DFT results

We ran hybrid DFT (HSE06) on tetragonal GeSn2Zn3O6 in P4mm, No. 99 (3 GPa) and found that its calculated electronic band gap is 2.2 eV. We ran HSE12 on tetragonal LaPdPtGe2 in I-4m2, No. 119 (using the CaPdPtGe2 cell parameters) and found that its calculated electronic band gap is 0.0 eV. We ran r²SCAN+rVV10 on Sr4Ga6O12S in I-43m and found that its calculated electronic band gap is 3.0 eV. When rhombohedral BeCd6Se7 in R3, No. 146 is calculated with GW (G0W0@r²SCAN), the calculated electronic band gap is 1.9 eV. We ran r²SCAN+D3(BJ) on triclinic C6H11NO2 in P-1, No. 2 (uniaxially strained by +1.5% along [010], zero transverse strain) (remark: doubtful: a label or description may not fit the structure that was computed) and found that its calculated electronic band gap is 5.4 eV. When rhombohedral SbNiCl6 in R-3, No. 148 (3 GPa) is calculated with hybrid DFT (HSE06), the calculated electronic band gap is 0.6 eV. We ran rev-vdW-DF2 on orthorhombic Ti2VMoS8 in Pmm2, No. 25 and found that its calculated electronic band gap is 0.0 eV. We ran hybrid DFT (HSE06) on UPd5Al2 in I4/mmm (+2.25% biaxial strain in the (110) plane) and found that its calculated electronic band gap is 0.0 eV. We ran hybrid DFT (HSE06) on rhombohedral PbGe3Te4 in R3m, No. 160 and found that its calculated electronic band gap is 0.9 eV. We ran PBEsol+DMFT on rhombohedral TcF6 in R-3, No. 148 (1 GPa) and found that its calculated electronic band gap is 0.0 eV. When ilmenite NiTiO3 in R-3 is calculated with hybrid DFT (HSE06) (remark: not the ground state), the calculated electronic band gap is 3.9 eV. When scheelite-type LuVO4 in I41/a (+1.6% uniaxial strain along [100]) is calculated with DFT (PBEsol), the calculated electronic band gap is 2.5 eV. As measured, unstrained LuVO4 (I41/amd) has a band gap of 3.8 eV (single crystal). When tetragonal ScTa2Al4 in I4/mmm, No. 139 is calculated with hybrid DFT (HSE06), the calculated electronic band gap is 0.0 eV. When monoclinic C5H11NO2 in P2_1/c, No. 14 (4 GPa) is calculated with DD-PBE0, the calculated electronic band gap is 9.5 eV. When monoclinic ordered SrMgSn0.25Ge0.75 in Pm, No. 6 is calculated with DFT (PBEsol), the calculated electronic band gap is 0.0 eV. When orthorhombic GaB2As2Sb in Imm2, No. 44 is calculated with hybrid DFT (HSE06), the calculated electronic band gap is 0.0 eV.